Calculations on a (001)-oriented WMo2Si6 surface (space group #21) (t_film = 19.7 Å) with HSE06 yield a theoretical band gap of 0.00 eV.

Calculations on InAlO3 (space group #74) with SevenNet-l3i5+D3(BJ) (machine-learned potential) yield an elastic Debye temperature of 618.5 K.

Calculations on the (11-20) surface of CaAl2PbSi (space group P3m1) (8.7 Å film) with PBE yield an ionization energy of 3.72 eV.

Calculations on ScInN2 (space group #123) with PBEsol yield a bulk modulus of 188 GPa.